Simulation summary

Calculations on the etch step (*O)2SiF2 + HF(g) + HF(g) → (*O)SiF3 + *OH + HF(g) (HF breaking the Si-O back bond, with a second HF as the proton's relay; once the site has reacted with 1 HF) on α-quartz SiO2(10-10) with 7.6 vicinal silanols per nm² (1.31 nm² cell) with transition-state theory on RPBE//r2SCAN+rVV10 (remark: r2SCAN+rVV10 missed its lab check on barriers; a higher saddle may lie on the way) yield a log10 of the rate constant of crossing the barrier in s⁻¹ (from the adsorbed state, 25 °C) of -33.1, a log10 of the rate constant of crossing the barrier in s⁻¹ (from the adsorbed state, 250 °C) of -14.4 and a log10 of the rate constant of crossing the barrier in s⁻¹ (from the adsorbed state, 600 °C) of -4.4.